LDA predicts that polar orthorhombic (Pca21) HfO2 with In on 3.12% of the cation sites and Nb on 3.12% of the cation sites (stress-free, one quasi-random Hf30InNbO64 cell, uniform polarization reversal through the tetragonal structure) (remark: not checked against measurements) has a switching barrier of 74.1 meV per formula unit, an energy of the reversed state relative to the start, with the dopants left in place of -0.6 meV per formula unit and a spontaneous polarization (half the charge switched along c) of 56.9 μC/cm².
HSE06 on r2SCAN+rVV10 geometries gives polar orthorhombic (Pca21) ZrO2 with Al on 6.25% of the cation sites, Ga on 6.25% of the cation sites and compensating vacancies on 3.12% of the O sites (stress-free, one quasi-random Zr28Al2Ga2O62 cell, lowest unconstrained path found for polarization reversal in 32 formula units) (remark: not checked against measurements; the polar phase is strongly distorted; the saddle is unconfirmed) a switching barrier of 69.9 meV per formula unit.